Calculated properties

Within ωB97X-D3(BJ), the TS of the ligand exchange NbH<sub>2</sub>F<sub>3</sub>(g) + SiH<sub>4</sub>(g) → NbH<sub>3</sub>F<sub>2</sub>(g) + SiH<sub>3</sub>F(g) (on the singlet potential energy surface) is found to have a Nb-F distance (breaking bond) of 2.17 Å, a Nb-F Mayer bond order (breaking bond) of 0.30, a Si-H distance (breaking bond) of 1.93 Å, a Si-H Mayer bond order (breaking bond) of 0.23, a Nb-H distance (forming bond) of 1.77 Å and a Nb-H Mayer bond order (forming bond) of 0.71.